Computed values

N-on-O substitutional defect near the amorphous SiO<sub>2</sub>/amorphous InGaZnO<sub>4</sub> heterointerface, d<sub>int</sub> = 1.3 Å (in a-InGaZnO<sub>4</sub>, from interface #1)
functional: HSE06
remark: one site in one model; one charge is only metastable; the glass itself may hold the carrier; includes a wider rearrangement of the stack; an unsure charge correction; this method missed its lab check
(+5/+4) charge transition level above the a-InGaZnO<sub>4</sub> VBM: 2.98 eV

substitutional carbon (C_O) with additional hydrogen near the a-Al<sub>2</sub>O<sub>3</sub>/a-InGaZnO<sub>4</sub> heterointerface, d<sub>int</sub> = 1.2 Å (in a-InGaZnO<sub>4</sub>, from interface #1)
functional: HSE06
remark: one site in one model; one charge is only metastable; the glass itself may hold the carrier; the passivant doesn't stay bonded at the defect; includes a wider rearrangement of the stack; its depth differs with its charge; this method missed its lab check
(+5/+1) charge transition level above the a-InGaZnO<sub>4</sub> VBM: 3.08 eV
(+1/-1) charge transition level above the a-InGaZnO<sub>4</sub> VBM: 3.35 eV

oxygen interstitial close to the amorphous HfO<sub>2</sub>/amorphous InGaZnO<sub>4</sub> interface, in a-InGaZnO<sub>4</sub>, 1.6 Å from interface 1, bonded to 1 In, 1 O and 1 Zn for q = 0, to 1 Hf, 1 In and 1 Zn for q = -2
functional: TASK
remark: one site in one model; a metastable level in HSE06; the glass itself may hold the carrier; includes a wider rearrangement of the stack; not converged with the cell's size; the same calculation in HSE06 missed its lab check
(-1/-2) charge transition level above the a-InGaZnO<sub>4</sub> VBM: 0.79 eV